{"formula": "tetragonal NbCu2Zn3", "sg": "P4/mmm, #123", "xc": "PET-OMat-S (machine-learned potential)", "softest optical mode frequency at q = 0 (negative if unstable) [1/cm]": 99.39}
{"formula": "rhombohedral MgCd4S5", "sg": "R3m, #160", "xc": "mBJ", "electron effective mass [m_e]": 0.28}
{"formula": "tetragonal Mg2Pd", "sg": "I4/mcm, #140", "xc": "DFT-r2SCAN", "electron-phonon resistivity at 300 K [micro-ohm cm]": 9.0}
{"formula": "tetragonal Nb2RuAg", "sg": "P4/mmm, #123", "case": "keeping the Nb2RuNi lattice", "xc": "DFT-HSE06", "calculated E_gap [eV]": 0.00}
{"formula": "monoclinic BaGaTaO5", "sg": "C2/c, #15", "xc": "MACE-MPA-0 (machine-learned potential)", "K0 [GPa]": 117}
{"formula": "orthorhombic Na2TlCl3", "sg": "Immm, #71", "xc": "DFT-PBEsol", "remark": "without LO-TO splitting", "highest optical phonon frequency at Γ [1/cm]": 177}
{"formula": "B8 MgTe", "xc": "DFT-PBEsol", "softest optical mode frequency at q = 0 (negative if unstable) [1/cm]": 93.52, "ε∞ (isotropic average)": 9.070, "orientationally averaged refractive index in the long-wavelength limit": 3.012, "double refraction (ne − no)": 0.031}
{"formula": "MgMn4Sn", "sg": "F-43m", "xc": "DFT-r2SCAN", "remark": "without LO-TO splitting", "highest optical phonon frequency at Γ [1/cm]": 331}